DFT results

HSE06 predicts that RbGeH [P21/m] has a computed band-gap energy of 1.0 eV.